First-principles data

When Zn substituting for S (site 2 of 3) in ZrS3 in P21/m (1 in 36) is calculated with PET-OMat-S+D3(BJ) (machine-learned potential), the energy of substitution is 0.84 eV.
We ran r²SCAN on Bi substituting for Ca in LiCaAlN2 in P21/c (1 in 8) and found that its total magnetization of the cell is 1 μB and its largest atomic spin magnetic moment is 0.119 μB.
When Hf substituting for Ba in BaAuZn2Ga in I4mm (1 in 5) is calculated with DFT-LDA, the energy of substitution is 1.39 eV.
When the (0001) facet of Cu3In2 in P-3m1, trigonal (16.1 Å thin film) is calculated with DFT-LDA (remark: doubtful: it includes the strain energy of another functional's geometry), the surface energy σ is 1.19 J/m2.
When a neutral Cu vacancy defect in Hf2Cu2Ga in P4/mbm, tetragonal (30-atom supercell, elemental reference states) is calculated with vdW-DF-cx (remark: doubtful: it includes the strain energy of another functional's geometry), the defect formation enthalpy ΔHf is 1.29 eV.
When the (11-20) facet of InAl3PAs3 in R3m, rhombohedral (10.1 Å thin film) is calculated with HSE, the calculated energy gap is 1.53 eV.
When CuAuIn4 in I422, tetragonal is calculated with GGA-PBEsol, the mean atomic volume is 20.4 Å³/atom.
When IrRh5Sn8 in P-1, triclinic is calculated with SevenNet-0 (machine-learned potential), the formation enthalpy is -0.48 eV per atom.